First-principles data

formula & method & remark & diffusion activation energy along [11̄0], including any defect formation [eV] & diffusion activation energy along [332̄], including any defect formation [eV] & activation energy in the easiest direction minus the bulk value [eV] \\
\hline
Cu self-diffusion along the Σ11 (113)[1-10] symmetric tilt grain boundary in fcc Cu & r2SCAN & this method missed its lab check & 1.27 & 1.74 & -0.69 \\